formula & space group & system & method & remark & result \\
\hline
LiAgTe & P4/nmm, No. 129 & - & LDA+SOC & - & N(E) within ~0.4 eV of EF 0.185 states/eV per atom \\
GaIn2B3Sb6 & P3m1 & - & PBEsol+D3(BJ) & - & N(E) within ~0.4 eV of EF 0.234 states/eV per atom \\
Fe₃Co₂Ni₇ & P4̄m2, No. 115 & -2.4% biaxial strain in the (001) plane & PBEsol & - & N(E) within ~0.4 eV of EF 0.830 states/eV per atom; spin polarization around the Fermi energy -51.43 %; largest local magnetic moment (spin contribution) 2.738 Bohr magnetons; strain energy 11.94 meV/atom; average in-plane stress (tensile positive) -7.834 GPa \\
TaNb₃O₈ & Pmmm, No. 47 & +1.5% biaxial strain in the (001) plane, other dimensions held & r2SCAN & - & N(E) within ~0.4 eV of EF 0.459 states/eV per atom; strain energy 9.881 meV/atom; average in-plane stress (tensile positive) 8.841 GPa \\
NbW2MoTe8 & P3m1 & at 4 GPa & rev-vdW-DF2 & - & N(E) within ~0.4 eV of EF 0.268 states/eV per atom \\
ZrTiGe₂ & Pmma, No. 51 & +1% biaxial strain in the (001) plane & PBE & - & N(E) within ~0.4 eV of EF 0.585 states/eV per atom; strain energy 2.377 meV/atom; average in-plane stress (tensile positive) 2.039 GPa \\
ZrTa3Nb4N8 & P3m1 & +1% biaxial strain in the (0001) plane & PBEsol & - & N(E) within ~0.4 eV of EF 0.243 states/eV per atom \\
HfTaSi₂O₈ & C2/m, No. 12 & -2.25% biaxial strain in the (100) plane & PBE+D3(BJ) & doubtful & N(E) within ~0.4 eV of EF 0.079 states/eV per atom \\
Fe₃C₂Ge & P6₃/mmc, No. 194 & - & PBEsol & - & N(E) within ~0.4 eV of EF 0.765 states/eV per atom; spin polarization around the Fermi energy -34.96 %; largest local magnetic moment (spin contribution) 1.319 Bohr magnetons \\
InB5N5P & P3m1 & - & r2SCAN+D3(BJ) & - & N(E) within ~0.4 eV of EF 0.141 states/eV per atom \\
HfNbV2O8 & C2/m & - & PBE & doubtful & N(E) within ~0.4 eV of EF 0.499 states/eV per atom; spin polarization around the Fermi energy 98.42 % \\
MnFePtNi₉ & P4mm, No. 99 & -2.4% biaxial strain in the (110) plane & PBEsol & - & N(E) within ~0.4 eV of EF 1.099 states/eV per atom; spin polarization around the Fermi energy -34.20 %; largest local magnetic moment (spin contribution) 3.016 Bohr magnetons; strain energy 18.93 meV/atom; average in-plane stress (tensile positive) -11.15 GPa \\
Nb2Mo2SSe7 & P3m1 & +1% biaxial strain in the (0001) plane, other dimensions held & optB88-vdW & doubtful & N(E) within ~0.4 eV of EF 0.384 states/eV per atom \\
CoPt₃Si₈ & Cmmm, No. 65 & - & TPSS & - & N(E) within ~0.4 eV of EF 0.201 states/eV per atom \\
WMoAl₁₀ & P312, No. 149 & at 16 GPa & PBEsol & - & N(E) within ~0.4 eV of EF 0.165 states/eV per atom \\
VW₄Ge₃Si₇ & Cm, No. 8 & -2.4% biaxial strain in the (100) plane & PBEsol & - & N(E) within ~0.4 eV of EF 0.235 states/eV per atom; strain energy 27.62 meV/atom; average in-plane stress (tensile positive) -14.14 GPa \\
HfTi3Si8 & Amm2 & - & PBE & - & N(E) within ~0.4 eV of EF 0.278 states/eV per atom \\
ReMo3S8 & P-6m2 & - & PBE+D3(BJ) & - & N(E) within ~0.4 eV of EF 0.257 states/eV per atom \\
In & C2/m, No. 12 & - & PBEsol & - & N(E) within ~0.4 eV of EF 0.470 states/eV per atom; relative energy E_rel (reference: Pm3̄m structure) -76.72 meV/atom \\
W2HfVS8 & Pmm2 & - & rSCAN & - & N(E) within ~0.4 eV of EF 0.426 states/eV per atom \\
NbWMo₂S₈ & Pmm2, No. 25 & - & PBE+D3(BJ) & doubtful & N(E) within ~0.4 eV of EF 0.240 states/eV per atom \\
Hf₆C₅N & P3̄m1, No. 164 & - & LDA & - & N(E) within ~0.4 eV of EF 0.155 states/eV per atom \\
TiIrSi & Pnma, No. 62 & +2.4% uniaxial strain along [010] & PBE & - & N(E) within ~0.4 eV of EF 0.647 states/eV per atom \\
CoNi₇SiGe₇ & Cm, No. 8 & +0.75% biaxial strain in the (100) plane & r2SCAN+rVV10 & doubtful: the average over energy may be far from the value at the Fermi level itself, and can even change the other way & N(E) within ~0.4 eV of EF 0.299 states/eV per atom \\